Simulation summary

| Compound | Case | Functional | Remark | Average ICOHP of the intact Ru–Ru back bonds before surface modification, for a lifted surface Ru that binds 5 added O [eV] | ICOHP averaged over the remaining back bonds to Ru after the modification step, for a lifted surface Ru bonded to 5 of the added O atoms [eV] |
|---|---|---|---|---|---|
| Ru(0001) surface carrying 23.8 adsorbed oxygen atoms per nm², with no termination before adsorption | 0.76 nm² supercell | r2SCAN+rVV10 | a rebuilt layer, which a real surface needn't reach; from a provisional projection; r2SCAN+rVV10's magnetism here may be an artefact | -1.50 | -0.49 |